First-principles data

compound; space group; system; method; remark; result
α-AlF3(01-12) plus one AlF3 unit; -; "ligand transfer F* + TiCl4 → Cl* + TiFCl3, which hands Cl to the added Al atom (originally bonded to 5 F; already with 1 Cl in place of as many F), 1.92 nm² cell"; r2SCAN+rVV10; -; "zero-point vibrational energy correction to the barrier from the adsorbed state -0.05 eV; zero-point energy correction to the transition-state energy, relative to the separated reactants -0.02 eV; ZPE correction to E_ads before reaction 0.04 eV; reaction ZPE change, ΔZPE_rxn (separated products minus separated reactants) -0.01 eV"
tetragonal HfSiO4; I41/amd; F_O, net spin 1 μB at charge 0 and 0 μB at charge -1; hybrid DFT (HSE06); one charge is never the lowest (negative U); "total mass-weighted distortion ΔQ (0/-1) 2.48 amu^½ Å; max. atomic displacement, 0/-1 0.18 Å"
hydroxylated (101) face of α-cristobalite SiO2 with 4.9 OH nm⁻² present as single silanols; -; band of the Si-O stretch of OH bonded to Si and Zr (one mode per cell) at the reacting site before the step Zr-O-H* + Hf(NMe2)4 → Zr-O-Hf(NMe2)3* + HNMe2 (earlier: ZrCl4 binds at O-H and loses Cl as HCl, then H2O replaces the grafted group's Cl with OH, releasing HCl (three times)), 1.6 nm² cell; r2SCAN+rVV10; not checked against measurements; IR intensity per cell with the field normal to the surface 40 km/mol
BiSbTe3; P2/m; B on Bi's site, an ordered alloy; hybrid DFT (HSE06); -; "shortest B–Te bond length, q = 0 2.17 Å; distance of the B atom from the lattice site, charge 0 1.24 Å"
clean Si(001)-2×1, calculated in a cell of four dimers; -; neutral Ga atom on Si's site, 1.18 nm² cell; HSE06-D3(BJ)//r2SCAN+rVV10; "r2SCAN+rVV10 missed its lab check; includes a rearrangement of the surface; may include the trapping of the dopant's carrier"; E_seg, 9th → 2nd layer (negative if favorable) -0.72 eV
bare (110) surface of NiAl; -; ordered monolayer of the alcohol C8H18O (R-OH → RO* + ½ H2, R = octyl), 4.33 molecules per nm², 1 per cell; BEEF-vdW on rev-vdW-DF2 geometries; "this kind of calculation missed its lab check; such changes were mostly too negative"; overlayer-induced change in work function ΔW -1.86 eV
cubic BN; F-43m; C_N–Si_B pair, charge +1, spin 1/2, about C3v symmetry, nucleus: Si with 3 N at 1.69 Å and 1 C at 1.74 Å, part of the defect, 1.74 Å from the atom with the most spin; DD-PBE0 on HSE06 geometries; probably depends on the cell's size; Voronoi atomic spin population ρ 0.060 electrons
ZrSiO4; I41/amd; F on O's site next to a vacancy of O, charge -2, spin 1/2, about Cs symmetry, nucleus: Zr with 6 O at 2.11 to 2.33 Å and 1 F at 2.26 Å, 3.38 Å from the atom with the most spin; hybrid DFT (HSE06); not checked against measurements; "quadrupolar coupling constant of ⁹¹Zr -27.3 MHz; asymmetry parameter of the electric-field-gradient (EFG) tensor 0.09"
a shorted capacitor of polar (Pca21) Hf0.5Zr0.5O2 (111) between Pt(111) electrodes; -; 6 cation planes thick, ordered alloy, fcc Pt strained to fit the film, abrupt single-domain model, polarization counted from cubic fluorite, with Al in place of all the outermost cations and 1/2 O removed for each outermost cation at its top interface, polarized toward the top interface; r2SCAN+rVV10; "not checked against measurements; an electrode reconstructed"; out-of-plane internal field E_int in the film (positive if parallel to the polarization) 3.2 MV/cm
hydrogenated amorphous silicon, with 10% H (modelled as H12Si108); -; reaction Si-Si + HCl → Si-Cl + H-Si of one molecule with one Si-Si bond, at one 2.29 Å bond picked as typical, with the attacked Si bonded to 1 H and 3 Si, and the leaving Si to 4 Si at angles of 103°, 113° and 123° to the bond; r2SCAN on r2SCAN+rVV10 geometries; "barely checked against measurements; a learned potential made the glass; probably about 0.2 eV too low, to judge by coupled cluster on molecules; the attacked bond doesn't fully break"; barrier height from the molecule's lowest-energy configuration adjacent to the bond 0.19 eV
amorphous InGaZnO4 of low density (4.75 g/cm³); -; O atom (neighbours Ga at 1.86 Å (which has 4 O), Zn at 2.04 Å (4 O), Zn at 2.12 Å (4 O), In at 2.34 Å (6 O)), defect-free, quenched sample 8, 1 eV broadening, energy scale calibrated to ZnO's measured peak; LAK with a full core hole on r2SCAN geometries; "not checked against measurements; a learned potential made the glass"; "O K-edge absorption cross section at the 1st of 3 peaks 0.77 Mb; peak absorption cross section at the oxygen K edge (2nd peak out of 3) 1.08 Mb; O K-edge XAS peak height (absolute cross section, 3rd of 3 peaks) 0.48 Mb"
formation of Si(OH)(OSiH3)2(OP(O)(OH)2) and CH4 from Si(OH)(CH3)(OSiH3)2 and H3PO4 in water; -; undissociated molecules at 1 mol/L in pure water, no explicit solvent; DLPNO-CCSD(T)/CBS//B3LYP-D4 plus ωB97M-V/SMD solvation; checked against only a few measurements; reaction free energy at 25 °C -94.1 kJ mol⁻¹
Co(CO)3(NO) adsorbed on Al/Co-terminated CoAl(110) precovered with 4.4 CO per nm²; -; 0.91 nm² cell; rev-vdW-DF2; this method missed its lab check on clean surfaces; energy of adsorption (negative = exothermic) -2.62 eV
Sb-site-doped InSb (F-43m) with 4.5×10²⁰ S atoms per cm³ (3.12% of that sublattice); -; periodic array of neutral dopants, at the undoped r2SCAN+rVV10 lattice, no spin-orbit coupling; LAK on r2SCAN geometries; not checked against measurements; "ΔEV on doping (host-core aligned) -0.069 eV; retained spectral weight at the valence band maximum (VBM) 95 %; S contribution to the valence band maximum 0.8 %; EC(doped) − EC(undoped) with the host cores aligned -0.231 eV; spectral weight retained by the conduction band edge 83 %; atom-projected weight of S at the conduction band edge EC 2.3 %"
Si(111) with one chemisorbed chlorine atom on every atop site; -; recoil ejection of Cl from the surface, kick 50° from the outward normal at a random open azimuth to the Cl atom, which has 1 Cl-Si bond to the surface and is outermost, 1.15 nm² cell at 0 K, one trajectory after a recoil of 6.139 eV; r2SCAN molecular dynamics; -; "normal kinetic energy of the Cl atom at 16.07 fs 1.44 eV; normal kinetic energy of the Cl atom at 39.5 fs 0.53 eV; normal kinetic energy of the Cl atom at 69.51 fs 0.53 eV; normal kinetic energy of the Cl atom at 100.42 fs 0.54 eV; normal kinetic energy of the Cl atom at 128.14 fs 0.52 eV; normal kinetic energy of the Cl atom at 155.96 fs 0.49 eV"
amorphous In-Ga-Zn oxide (In:Ga:Zn = 1:3:2); -; O atom (neighbours Ga at 1.82 Å (which has 4 O), Zn at 2.04 Å (5 O), In at 2.11 Å (6 O)), defect-free, quenched sample 5, 1 eV broadening, energy scale calibrated to ZnO's measured peak; r2SCAN with a full core hole; "such values missed their lab check; a learned potential made the glass"; "onset energy of the oxygen K-edge NEXAFS spectrum at the 0.25 Mb level 531.93 eV; centroid energy of the O K-edge absorption spectrum between 528 and 548 eV 538.62 eV; E_peak (O K-edge XAS, peak 1 of 5) 533.6 eV; O K-edge photoabsorption peak location (no. 2 of 5) 536.9 eV; photon energy at the 3rd of 5 O K-edge absorption maxima 541.4 eV; oxygen K-edge absorption peak energy (4th of 5 peaks) 543.9 eV"
amorphous multicomponent oxide with In, Ga and Zn cations in a mole ratio of 1:4:1; -; "Ga atom (bonded to 5 O; 3.90 Å from the defect) at an O vacancy (charge 0; the missing O was bonded to 1 In, 2 Ga and 1 Zn; nearest metals Ga at 1.5 Å, Zn at 1.8 Å, In at 2.3 Å, Ga at 2.8 Å and Zn at 3.1 Å)"; HSE06 on r2SCAN geometries; "such values missed their lab check; a learned potential made the glass"; NQCC C_Q for Ga-71 -22.0 MHz
reactant complex of the gas-phase oxidative addition Ir(Me-amd)(CO)2 + SiH2Cl2 → Ir(Me-amd)(SiH2Cl)Cl(CO)2; -; "singlet; Me-amd: N,N'-dimethylacetamidinate"; ωB97X-D3(BJ); -; "entropy difference ΔS vs. free reactants (298 K, 1 bar) -168.6 J/(mol K); Σq_Hirshfeld (atoms of reactant 1) 0.08 e"
amorphous HfO2 with 6.7 OH per nm²; -; band of the Mo-O stretch of O bonded to Mo (one mode per cell) at the reacting site after the step O-H* + MoO2Cl2 → O-MoO2Cl* + HCl, 1.2 nm² cell; DFT (PBEsol); "not checked against measurements; one small patch, and a learned potential made the glass; the product may have lower forms; rough, from few k-points"; IR intensity per cell summed over both in-plane directions 17 km/mol
NiF2(110); -; reaction NiI2* → Ni vacancy + NiI2(g) at a top Ni atom (originally bonded to 5 F), 1.20 nm² cell; rev-vdW-DF2//r2SCAN+rVV10; "not checked against measurements; its electronic state is in doubt"; etch product desorption energy 2.67 eV
reaction Rh(acac)(cod)* → Rh(CH3C(O)CHC(CH2)O)(cod)* + H* on Rh(211); -; acac: acetylacetonate, cod: 1,5-cyclooctadiene; r2SCAN+rVV10//rev-vdW-DF2; "the same calculation in rev-vdW-DF2 missed its lab check; the slab's lower magnetic state isn't used"; "Ea from the adsorbed reactant 0.38 eV; apparent activation energy relative to the gas-phase reactant -3.87 eV"
wurtzite AlN; -; Zr_Al–N_i pair, in its lowest form at each charge; DD-r2SCAN; not checked against measurements; "minimum eigenvalue of the elastic dipole tensor P(q = -2), electron chemical potential at the VBM (positive for a defect that expands the host) 4.6 eV; second-largest principal value of the elastic dipole tensor Pij at q = -2 with the Fermi level at the valence band edge (positive sign for expansion) 32.3 eV; elastic dipole tensor, max. principal value (q = -2, EF at VBM, > 0 for expansion) 40.8 eV"
BAs (F-43m) at 3.12% O occupancy of the As site (1.1×10²¹ O atoms per cm³); -; periodic array of neutral dopants, at the undoped r2SCAN lattice, site symmetry mm2, no spin-orbit coupling; LAK on r2SCAN geometries; "not checked against measurements; another form is close in energy, and other methods may prefer it"; "shift on doping of the fourth-lowest level into which the valence band edge splits (majority spin) 0.855 eV; spectral weight of the fourth-lowest level into which the valence band edge splits (majority spin) 11 %"
amorphous In-Ga oxide (In:Ga = 1:2); -; "O atom (bonded to 1 In and 2 Ga; 3.33 Å from the defect) at an O vacancy (charge +2; the missing O was bonded to 2 In and 1 Ga; nearest metals Ga at 2.1 Å, In at 2.2 Å, In at 2.4 Å, Ga at 2.9 Å and Ga at 3.4 Å)"; DFT (r2SCAN); "such values missed their lab check; a learned potential made the glass"; "¹⁷O quadrupolar coupling constant C_Q 5.33 MHz; EFG tensor asymmetry 0.76"
monoclinic ZrO2; P21/c; Mn on Zr's site, charge -2, spin 5/2, about C1 symmetry, nucleus: Zr with 7 O at 1.97 to 2.33 Å, 3.85 Å from the atom with the most spin; PBEsol on HSE06 geometries; "hardly checked against measurements for such a metal; the isotropic part lacks core polarization"; Zr-91 spin-dipolar hyperfine constant A_dip (A∥ = A_iso + 2A_dip) -0.24 MHz
rhombohedral Bi2Se3; -; Sn_Bi; r2SCAN+rVV10; -; "shortest Sn–Se bond length, q = +1 2.70 Å; distance of the Sn atom from the lattice site, charge +1 0.15 Å"
S-for-N substitution at one site 0.8 Å below the N-terminated epsilon-TaN(10-11) surface; -; S relaxes off the site; RPBE on rescaled rev-vdW-DF2 geometries; the same calculation in rev-vdW-DF2 missed its lab check on pure metals; "substitution energy (S taken from gaseous H2S minus H2, N returned to gaseous NH3 minus 3/2 H2) -0.70 eV; segregation energy relative to the equivalent site 4.8 Å below the surface (negative if this site is favored) -3.40 eV"
Ga2O3; C2/m; (111) surface, β-gallia-type structure, axes b < c < a, β = 104°, 17.9 Å slab, relaxed in the 1×1 cell, cut between atomic planes 1.16 Å apart, with O outermost on both sides, on one of the slab's two faces, for the O atom 0.38 Å below the outermost atom; DFT (r2SCAN); a lower structure may be missing; "outward displacement from the ideal bulk position -0.24 Å; in-plane displacement from the bulk position 0.41 Å; q_Bader -1.27 e; shortest oxygen-gallium distance 1.876 Å"
bare TiN(100); -; I atom (bonded to H, and to Ti of the surface) of intact adsorbed HI, coverage 0.86 per nm²; r2SCAN ΔSCF on r2SCAN+rVV10 geometries; "its lab check passed, but had no case like this; at best metastable, as a reacted form is lower"; I 3d5/2 core-level binding energy relative to EF (calibrated against one experimental peak) 621.33 eV
pristine (110) surface of rutile GeO2; -; ordered monolayer of the phosphonic acid C6H7O3P (R-PO(OH)2 → RPO3H* + H*, R = phenyl, H* on a surface anion), 2.8 molecules per nm², 1 per cell; BEEF-vdW on rev-vdW-DF2 geometries; "this kind of calculation missed its lab check; sensitive to the slab's thickness; such changes were mostly too negative"; ΔΦ (vacuum level shift, no band bending) -2.53 eV
near-interface V_Ga at HfO2/GaN(0001); -; 0.9 Å into the GaN from interface 1, the Ga face, (0001), of GaN against HfO2, at a site bonded to 3 N + 1 O; hybrid DFT (HSE06); "one site in one model; this method missed its lab check"; "-2/-3 CTL relative to the GaN VBM 2.06 eV; distance below the GaN CBM of the Fermi level at which charge states -2 and -3 have equal formation energy 1.15 eV; defect level (-2/-3) above EV of a-HfO2 3.12 eV; EC − Et (-2/-3, a-HfO2) 2.43 eV"
tetragonal Ta; P42/mnm; interstitial Be (Be_i) diffusion; DFT (r2SCAN); "not checked against measurements; activation energies built on it missed their lab check"; migration barrier in all three dimensions 0.92 eV